| compound | symmetry | system | functional | remark | result |
|---|---|---|---|---|---|
| the gas-phase dissociation GaCl(OH)⁻ → GaCl + OH⁻ | - | - | ωB97M-V//ωB97X-D3(BJ) | not checked against measurements | ΔE_diss(0 K) 2.99 eV |
| GaMe3 adsorbed on bare monoclinic ZrO2(-111) | - | coverage 0.75 per nm², intact | ωB97M-V//r²SCAN+rVV10 | not checked against measurements | adsorption energy (negative if bound) -1.58 eV |
| 4H-silicon carbide | P6_3mc, no. 186 | B_C center, 4H polytype, quasi-cubic (k) C site, neutral, 1 unpaired electron, 1e20 defects/cm³ | PBEsol (partly with r²SCAN force constants) + T-matrix and Boltzmann transport | the same calculation in r2SCAN missed its lab check; leaves out scattering by the defect's spin or reorientation; rough, as its electronic state depends on the k-points; the force constants are rough; sensitive to a small gap between the defect's levels | average rate of phonon scattering by defects at 2 THz from bond-stiffness changes alone 0.45 ns⁻¹; average rate of phonon scattering by defects at 3 THz from bond-stiffness changes alone 2.3 ns⁻¹; average rate of phonon scattering by defects at 4 THz from bond-stiffness changes alone 7.9 ns⁻¹; average rate of phonon scattering by defects at 6 THz from bond-stiffness changes alone 48 ns⁻¹; average rate of phonon scattering by defects at 8 THz from bond-stiffness changes alone 79 ns⁻¹; average rate of phonon scattering by defects at 12 THz from bond-stiffness changes alone 65 ns⁻¹ |
| titanium mononitride | Fm-3m, no. 225 | vacancy-mediated Ag diffusion, on Ti's site, paired with a vacancy of Ti | PBEsol on r²SCAN geometries | not checked against measurements | vacancy–solute binding energy, positive for attraction 0.03 eV |
| Cs2In3 | I4/mmm, no. 139 | r2SCAN structure | r²SCAN with spin–orbit coupling | its Fermi surface is small, so slight doping could change this greatly; it has a gap, or nearly one, in some functional, so may be no metal | average Fermi velocity 4.05 ×10⁵ m/s |
| gaseous MoO2(OMe)2 | - | name: dimethoxodioxomolybdenum | ωB97M-V//ωB97X-D3(BJ) | - | proportion of O 2p character in the vertically ionised molecular orbital 79 %; proportion of H 1s character in the vertically ionised molecular orbital 13 %; proportion of C 2p character in the vertically ionised molecular orbital 7 %; root-mean-square (RMS) radius of the orbital from which the electron is removed in vertical ionization 2.2 Å |
| TiO2 in the rutile structure with Ca on 1 of the Ti sites and H on 2 of the interstitial sites in 8 formula units | - | lowest arrangement found, stress-free, space group Cm, the ideal rutile cell's axes a ≤ b, single domain at 0 K and fixed strain | DFT (PBEsol) | the same calculation in r2SCAN+rVV10 missed its lab check; undoped rutile TiO2 comes out much too soft | smallest eigenvalue of the static dielectric tensor 29.0; intermediate principal component of the diagonalized static dielectric tensor 52.5; largest eigenvalue of the static dielectric tensor 111 |
| first intermediate in the aqueous cleavage of the Si-O bond of Si(OSiH3)F2-OSiH3 (a cluster model of SiO2) by HO2⁻ (keeping its O-O bond) | - | 3 further explicit waters, etchant at 1 mol/L, associative path; at this point: adduct | ωB97M-V/SMD//B3LYP-D4 | - | Si-O WBO (bond to leaving group) 0.65; IAO charge on the central Si atom 1.93 e; intrinsic atomic orbital (IAO) charge of the departing oxygen -1.00 e |
| Ru2Si | Pnma, no. 62 | Ru_i center | RPBE | the same calculation in r2SCAN missed its lab check on diffusion in compounds; its lowest form is Ru on Si's site plus Si interstitial | activation energy for migration along [010] 0.99 eV; E_f + E_m for diffusion along [010], stoichiometric crystal at 300 °C 4.29 eV; b-direction migration barrier E_m (reference: lowest metastable intermediate on the path) 0.33 eV; migration energy E_m (∥ c) 0.99 eV; activation energy for diffusion along c (formation + migration), stoichiometric crystal at 300 °C 4.29 eV; migration energy along c, referenced to the lowest-energy metastable state on the migration path 0.33 eV |
| pentatitanium trisilicide | P6_3/mcm, no. 193 | (10-11) face, outer planes as cut: Si/Ti/TiSi/Ti at depths of 0.0/0.1/0.4/0.8 Å | optB88-vdW//rev-vdW-DF2 | not checked against measurements | surface energy (at mid-range chemical potentials) 2.37 J/m² |
| Pca2_1 Hf0.5Zr0.5O2 (101) slab in vacuum (4 cation layers) | - | polar axis c, Hf and Zr in alternate planes, with 1 × (OH⁻ added on the positive face and H⁺ added on the negative face) per 37 Å² cell | LDA on r²SCAN+rVV10 geometries | not checked against measurements; sensitive to the arrangement of H | vacuum level difference between the polar faces (positive minus negative) -0.28 eV |
| the gas-phase dissociative electron attachment e⁻ + CH3C≡CH → C2H + CH3⁻ | - | parent molecule: propyne | ωB97M-V//ωB97X-D3(BJ) | not checked against measurements | thermodynamic threshold (T = 0 K) 5.53 eV |
| hexagonal La2O3 | P-3m1 | interstitial Ti | r2SCAN meta-GGA | this charge state isn't settled | shortest Ti–O separation, defect charge +4 1.80 Å; shortest Ti–O separation, defect charge +2 2.22 Å; shortest Ti–O separation, defect charge +1 2.29 Å; shortest Ti–O separation, defect charge -1 2.24 Å; shortest Ti–O separation, defect charge -2 2.23 Å |
| a-TiO2 with a surface OH coverage of 4.1 per nm² | - | reaction [C4H9O3P]H* + MoO2Cl2 → [C4H9O3P]MoO2Cl* + HCl at a full inhibitor layer of butylphosphonic acid (bound by BuPO3H2 + OH* → PC4H10O3* + H2O; 3.4 per nm²), 1.46 nm² cell | rev-vdW-DF2//r²SCAN+rVV10 | not checked against measurements; from a constrained structure, not a true saddle; one patch of a glass that a learned potential made; the products lie above the transition state | transition-state energy relative to the separated reactants -0.19 eV |
| rock-salt tantalum monocarbide | Fm-3m, no. 225 | B_C center | DFT (PBEsol) | not checked against measurements | Ω_rel 1.7 Å³; dE_f/dε for biaxial strain in the (001) plane, tension positive -62 meV/%; strain coefficient of the formation energy for uniaxial stress along [100], tension positive -27 meV/% |
| gas-phase dissociative electron attachment e⁻ + SbH2(NEtMe) → SbH2⁻ + NEtMe | - | - | CCSD(T)//ωB97X-D3(BJ) | not checked against measurements | thermodynamic threshold (T = 0 K) 0.72 eV |
| gas-phase dissociative electron attachment e⁻ + RhCp(C4H6) → Rh(C4H6)⁻ + Cp | - | ligand: butadiene | B2GP-PLYP-D3(BJ)//ωB97X-D3(BJ) | not checked against measurements; a ground state's spin is unsure | thermodynamic threshold (T = 0 K) 4.01 eV |
| a-InGaZnO4 model prepared by cooling at 3 K/ps | - | O atom (of a hydroxyl; neighbours Ga at 1.86 Å (which has 4 O), Zn at 1.95 Å (2 O); H at 0.993 Å; 0.99 Å from the defect) at interstitial H (charge -1; as a hydroxyl; nearest metals Ga at 2.4 Å, Zn at 2.5 Å, Ga at 2.5 Å, Zn at 2.7 Å and Zn at 2.8 Å) | LAK on r²SCAN geometries | such values missed their lab check; a learned potential made the glass; it may ionize in a larger cell; metals trap two of the electrons, and in HSE06 such forms are almost never as stable as charge +1; includes a lasting rearrangement of the glass; the sign means little, as η is near 1 | NQCC C_Q for ¹⁷O -5.94 MHz; EFG asymmetry parameter η 0.88 |
| a-HfO2 with a surface OH coverage of 6.7 per nm² | - | reaction [C4H9N]H* + HfCp(NMe2)3 → [C4H9N]Hf(C5H5)(NMe2)2* + HNMe2 (HfCp(NMe2)3 = (cyclopentadienyl)tris(dimethylamido)hafnium) at a full inhibitor layer of butylamine (bound by BuNH2 + OH* → C4H10N* + H2O; 4.2 per nm²), 1.19 nm² cell | ωB97M-V//r²SCAN+rVV10 | not checked against measurements; one patch of a glass that a learned potential made | reaction energy before product desorption, relative to the separated reactants 0.97 eV; E(separated products) − E(separated reactants) 0.70 eV |
| isolated Ir atom on a suspended pristine GaS monolayer | - | - | r²SCAN+rVV10 | not checked against measurements; a trap on the path costs more to leave | penetration barrier through the sheet from the landing site 0.38 eV |
| ruthenium aluminide | Pm-3m, no. 221 | [1-11] step on the (110) surface, unreconstructed, one layer high, from the vicinal (4 3 -1) surface with terraces 8.5 Å wide | RPBE on rescaled PBEsol geometries | the same calculation in r2SCAN+rVV10 missed its lab check | E_step per period along the step 728 meV; step energy per unit length 139.2 meV/Å |
| In at the Cu(111)/β-Si3N4(0001) coincidence interface | - | one solute atom per 0.50 nm², matched at 9:1 surface cells, rotated by 0°, Si3N4 strained by -0.3% and -0.3% | RPBE | the same calculation in r2SCAN missed its lab check; an idealized interface, with no sites tried inside the Si3N4; the conductor would break within itself first; the fracture surfaces are metastable; includes a transfer of charge that parted faces wouldn't have | effect of solute on work of separation, per solute atom, Rice-Wang (positive = cohesion-enhancing, negative = embrittling), Si3N4-side fracture surface carrying the solute -0.37 eV |
| POF3 adsorbed on the Co (0001) facet | - | - | optB88-vdW//rev-vdW-DF2 | the same calculation in rev-vdW-DF2 missed its lab check on binding energies; some starts fell apart, so it may be short-lived | Gibbs free energy change on adsorption (harmonic) at 200 °C and 10 Pa 0.74 eV; Gibbs free energy change on adsorption (harmonic) at 300 °C and 10 Pa 0.97 eV; Gibbs free energy change on adsorption (harmonic) at 400 °C and 10 Pa 1.19 eV |
| first transition state in the aqueous cleavage of the Si-N bond of Si(NH2)3-N(SiH3)2 (a cluster model of silicon nitride) by water (helped by F⁻) | - | 3 further explicit waters, etchant at 1 mol/L, associative path; at this point: Si-O forms and 2 H transfers | B3LYP-D4/C-PCM | - | interatomic distance r(Si-N) for the bond to the departing group 1.785 Å; imaginary frequency magnitude 1004 1/cm; interatomic distance r(Si-O) for the developing bond 1.869 Å; forming bond–leaving group bond angle 87 ° |